HfSb (space group P4/nmm) by r2SCAN -> N(E) within ~0.2 eV of EF 0.522 states/eV per atom, average band velocity magnitude at EF 5.405 10⁵ m/s, energy relative to the P63/mmc phase 21.72 meV/atom
Mg2Cd3S5 (space group I-4m2) by PBEsol -> mean atomic volume 24 Å³ per atom
Ti2NbCu6 (space group P6/mmm) by PBEsol -> N(E) within ~0.2 eV of EF 0.545 states/eV per atom
NiAg2CuSn2 (space group Immm) by r2SCAN -> N(E) within ~0.2 eV of EF 0.424 states/eV per atom
Co5Ga4Al (space group P4/mmm), +1.5% uniaxial strain along [110], other dimensions held by r2SCAN+rVV10 (remark: doubtful: the average over energy may be far from the value at the Fermi level itself, and can even change the other way) -> N(E) within ~0.2 eV of EF 0.560 states/eV per atom
K2NiH4 (space group I4/mmm) by RPA@r2SCAN -> E_f -0.1 eV per atom
Ta2NbRu3 (space group P4/mmm), at 5 GPa by r2SCAN -> lattice parameter a 3.047 Å, unit-cell edge length c 10.10 Å, ρ 13.43 g/cm3, nearest-neighbor distance averaged over all atoms 2.681 Å, distance from ruthenium to the closest atom in its first coordination shell 2.626 Å, longest Ru bond length in the first coordination shell 3.176 Å
In2Al2P3Sb (space group R3m) by r2SCAN -> E_f -0.4 eV per atom
Mo2ZnO4 (space group Fd-3m), -1.5% uniaxial strain along [110] by PET-MAD-S 1.6 (machine-learned potential) -> energy difference ΔE with respect to the unstrained lattice 0.095 meV/atom, uniaxial stress (tension positive) -0.250 GPa
CoCuIn (space group I4mm) by BEEF-vdW -> mean atomic volume 15 Å³ per atom
Ti5Cd2 (space group C2/m), on the lattice of Ti5In2 by r2SCAN -> nearest-neighbor distance averaged over all atoms 2.844 Å, average distance from the Cd site to its 12 nearest neighbors 2.968 Å
AuPd2CuSn2 (space group P3m1) by GAM -> calculated bandgap energy 0.0 eV